Crystal & Symmetry & Case & Functional & Remark & Result \\
\hline
H_i defect in amorphous In-Ga oxide, cation ratio In:Ga = 1:1 & - & q = -1, O–H group with O–In = 2.16, 2.19, 2.40 Å and H···O = 2.28 Å to the next O & r²SCAN & a learned potential made the glass; this method's wavenumbers just missed their lab check & harmonic O-H stretching frequency 3683 1/cm; O-H bond length 0.970 Å; Bader charge of H 0.57 e \\
gas-phase reaction Ti(OMe)3(OiPr) → Ti(OH)(OMe)3 + propene & - & - & transition-state theory on r2SCAN-D4//PBE0-D3(BJ) & not checked against measurements & log10 k∞ (s⁻¹) at 200 °C -12.3; log10 k∞ (s⁻¹) at 300 °C -7.8; log10 k∞ (s⁻¹) at 400 °C -4.6 \\
single substitutional O impurity in the surface plane of Ru(10-11) & - & O moves off-site on relaxation & BEEF-vdW on rescaled rev-vdW-DF2 geometries & the same calculation in rev-vdW-DF2 missed its lab check on pure metals & E$_f$(O_Ru) referenced to H$_2$O(g) − H$_2$(g) and solid Ru 0.60 eV; ΔE$_{seg}$ (this site minus the equivalent site at 4.4 Å depth) -3.26 eV \\
the gas-phase ion-pair formation e⁻ + GaMe2(PH3) → GaMe2⁻ + PH3⁺ + e⁻ & - & - & B2GP-PLYP-D3(BJ)//ωB97X-D3(BJ) & not checked against measurements & thermochemical threshold E$_{th}$(0 K) 9.06 eV \\
amorphous ternary oxide containing indium and zinc in a mole ratio of 2 to 1 & - & Zn atom (bonded to 4 O; 3.94 Å from the defect) at an O vacancy holding one H (charge -1; as H on metal; the missing O was bonded to 3 In and 1 Zn; nearest metals Zn at 1.8 Å, In at 1.8 Å, In at 2.2 Å, Zn at 2.9 Å and In at 3.2 Å) & HSE06 on r2SCAN geometries & such values missed their lab check; a learned potential made the glass; it may ionize in a larger cell; metals trap two of the electrons, and in HSE06 such forms are almost never as stable as charge +1 & electric quadrupole interaction constant C_Q(⁶⁷Zn) -15.8 MHz \\
hexagonal GaN & - & nickel interstitial (Ni$_{\mathrm{i}}$), N↑ − N↓ equivalent to 2 μB at q = +2 and 1 μB at q = +1 & HSE06 & such values missed their lab check & PL band width W(0 K) for electron capture by the +2 state 0.35 eV \\
Mo (110), bare & - & reaction Hf(NMe2)4 → C8H23HfN4* + H* (by C-H scission; Hf(NMe2)4 = tetrakis(dimethylamido)hafnium) at a full inhibitor layer of acetic acid (bound by AcOH → C2H3O* + O* + ½ H2; 3.9 per nm²), 1.54 nm² surface unit cell & r2SCAN+rVV10 & - & Bader partial charge on the reacting Mo atom in the transition-state structure 0.72 e; Bader partial charge on the reacting C atom in the transition-state structure 0.59 e; Bader partial charge on the reacting H atom in the transition-state structure -0.25 e \\
near-interface dangling-bond defect on a Si atom bonded to three O atoms, in SiO$_2$ on the polar (0001)/(000-1) surfaces of 4H-SiC & - & 4.6 Å into the amorphous SiO2 from interface 1, the Si face, (0001), of 4H-SiC against SiO2, total charge 0, reaction: Si• + HF → Si-F + H & r2SCAN + transition-state theory with a kT/h prefactor & one path at one site in one model; the released atom ends up bonded, not free; an end point may not be fully relaxed; more than one step, with one saddle converged; not checked against measurements & log10 of the ZPE-corrected reverse rate constant in s⁻¹ at 125 °C -38.1; log10 of the ZPE-corrected reverse rate constant in s⁻¹ at 400 °C -17.0 \\
antipolar orthorhombic Pbca Hf$_{0.5}$Zr$_{0.5}$O$_2$ with a lead cation fraction of 3.12% and a compensating oxygen-vacancy concentration of 1.56% of O sites & - & σ = 0, single SQS configuration, Zr$_{16}$Hf$_{15}$PbO$_{63}$ & r2SCAN+rVV10 & - & effective CN of O 3.4; mean bond distance of O to its bonded neighbours 2.139 Å \\
F/AlN(0001) at θ = 0.75 F per surface Al & - & surface Al atom (bonded to 3 N, and to Cl of the adsorbate; 1.8 Å below the adsorbate-free surface's top heavy atom) beside reacted SiCl4 (split into Cl3Si (on F) and Cl (on Al)), adsorption density 1.00 nm⁻² & r2SCAN ΔSCF on r2SCAN+rVV10 geometries & its lab check passed, but had no case like this; the slab has an unscreened polarization field; other products may be lower & screening component of the substrate-referenced aluminum 2p3/2 binding-energy shift 0.11 eV \\
amorphous mixed oxide of indium, gallium and zinc in the atomic proportions 2:1:1 & - & O atom (bonded to 1 In and 2 Ga; 2.84 Å from the defect) at interstitial H (charge -1; as a hydroxyl; nearest metals Ga at 2.4 Å, In at 2.7 Å, In at 2.7 Å, In at 2.8 Å and In at 2.8 Å) & r²SCAN & not checked against measurements; a learned potential made the glass; metals trap two of the electrons, and in HSE06 such forms are almost never as stable as charge +1; without the cell's charged background, about 0.2 eV higher per unit of positive charge; with the core hole its sign may differ & initial-state O 1s core-level shift (CLS) from the mean O binding energy in the defect-free film 0.05 eV; change in the atom's initial-state O 1s binding energy on introducing the defect -0.10 eV \\
otherwise H-covered Si(001)-2×1 & - & reaction Si2H6(g) → SiH3* + SiH3* (dissociative adsorption; SiH3 goes to the Si atom and SiH3 to the Ga atom) at the two atoms of one dimer (bare Si and bare Ga), 2.36 nm² cell & transition-state theory on r2SCAN+rVV10 & this method missed its lab check on barriers & log10 of the rate in s⁻¹ per unoccupied site for gas-phase reactant at 1 Torr crossing the barrier at 400 °C 1.6; log10 of the rate in s⁻¹ per unoccupied site for gas-phase reactant at 1 Torr crossing the barrier at 600 °C 1.8; log10 of the rate in s⁻¹ per unoccupied site for gas-phase reactant at 1 Torr crossing the barrier at 800 °C 2.0; log10 of the rate in s⁻¹ per unoccupied site for gas-phase reactant at 1 Torr crossing the barrier at 1000 °C 2.1; base-10 logarithm of the rate constant (s⁻¹) at 400 °C, with the adsorbed state as the initial state 8.8; base-10 logarithm of the rate constant (s⁻¹) at 600 °C, with the adsorbed state as the initial state 9.6 \\
monoclinic ZrO$_2$ & P2$_1$/c, no. 14 & phosphorus interstitial (P$_{\mathrm{i}}$) & DD-RSH-CAM & a lower state may be missing; this method missed its lab check & (3+/+) defect level above the top of the valence band 4.02 eV; (3+/+) defect level below the bottom of the conduction band 2.27 eV; (+/−) defect level above the top of the valence band 4.87 eV; (+/−) defect level below the bottom of the conduction band 1.41 eV; (−/3−) defect level above the top of the valence band 5.09 eV; (−/3−) defect level below the bottom of the conduction band 1.20 eV \\
NiSi$_2$ & Fm-3m, no. 225 & 1/2[1-10](111) slip, slip between atomic layers 1.58 Å apart, 2% in-plane biaxial tension & PBEsol on r2SCAN geometries & not checked against measurements & unstable stacking fault energy γ$_{usf}$ with in-plane relaxation also allowed 874 mJ/m² \\
ZnInGaO$_4$ & R3m, no. 160 & tungsten incorporated on the indium sublattice (W$_{\mathrm{In}}$) & HSE06 & - & zero-phonon energy for hole capture at a centre of charge +2 1.91 eV; structural relaxation energy after a defect of charge +2 captures a hole 0.92 eV; avg. phonon energy (h⁺ capture at q = +2) 73 meV; HR factor S, lower limit (h⁺ capture, charge state +2) 12.5; ΔE$_b$ (classical, nonradiative hole capture, q = +2) 0.27 eV; luminescence band maximum for radiative capture of a hole by the defect with charge +2 0.99 eV \\
(111) SrF$_2$ & - & reaction SrH2* → Sr vacancy + SrH2(g) at a top Sr atom (originally bonded to 7 F), surface unit cell of 1.29 nm² & HSE06-D3(BJ)//r2SCAN+rVV10 & not checked against measurements & E$_{des}$(etch product) 6.35 eV \\